Simulation summary

PET-OMAD-S (machine-learned potential) run on Cd₂AgPt₃ (space group P4/mmm) (remark: without LO-TO splitting) finished: top optical phonon = 186 cm-1
HSE06 run on VTiO₄ (space group I4₁md), uniaxial [100] strain of -1% finished: net moment = 0.17 μB/atom